DFT results

Within DFT-PBEsol, ScCuZr2O6 (I-42m, no. 121) is found to have a ΔEf of -2.7 eV atom⁻¹.